First-principles data

costibite cobalt sulfoantimonide (space group Pmn21, orthorhombic), substitutional Nb on the Sb site (NbSb), 1 in every 8 substituted
functional: r2SCAN+rVV10
remark: doubtful: it includes the strain energy of another functional's geometry
substitution energy E_sub: 0.60 eV

Sr2H2ClBr (space group P4mm, tetragonal), substitutional Se on the Cl site (SeCl), 1 in every 4 substituted
functional: SevenNet-l3i5 (machine-learned potential)
substitution energy E_sub: 1.91 eV

InS, I substituting for S in a sheet, 1 in 18
functional: DFT-PBE
remark: doubtful: it includes the strain energy of another functional's geometry
substitution energy E_sub: 1.21 eV

TaWS4, substitutional vanadium on the Ta site in a sheet, 1 in every 6 substituted
functional: DFT-PBEsol
substitution energy E_sub: 0.53 eV

HfTiSi2 (space group Pmc21, orthorhombic), substitutional vanadium on the Ti site, 1 in every 8 substituted
functional: AM05
remark: doubtful: it includes the strain energy of another functional's geometry
substitution energy E_sub: 1.05 eV

villiaumite (sodium fluoride), substitutional Cl on the F site (ClF), 1 in every 16 substituted
functional: SevenNet-l3i5 (machine-learned potential)
substitution energy E_sub: 2.56 eV

tetragonal tungsten silicide, substitutional As on the Si site (AsSi), 1 in every 18 substituted
functional: DFT (LDA)
substitution energy E_sub: 1.26 eV

BaH2 (barium dihydride) (space group Pnma, orthorhombic), substitutional Sr on the Ba site (SrBa), 1 in every 8 substituted
functional: DFT-PBEsol
substitution energy E_sub: -0.05 eV

In2GaAlN4 (space group I-4, tetragonal), substitutional Sn on the In site (SnIn) (site 2 of 2), 1 in every 8 substituted
functional: PET-MAD-S 1.6 (machine-learned potential)
substitution energy E_sub: 0.08 eV

TiTaC2 (space group R-3m, rhombohedral), substitutional P on the C site (PC), 1 in every 14 substituted
functional: DFT-PBEsol
substitution energy E_sub: 1.41 eV

rock-salt LaO (space group Fm-3m), F substituting for O, 1 in 16
functional: DFT-PBE
remark: doubtful: it includes the strain energy of another functional's geometry
substitution energy E_sub: 1.00 eV

Ga2In3As5 (space group Cm, monoclinic), substitutional Ge on the In site (GeIn) (site 3 of 3), 1 in every 9 substituted
functional: DFT-r2SCAN
remark: doubtful
substitution energy E_sub: 1.06 eV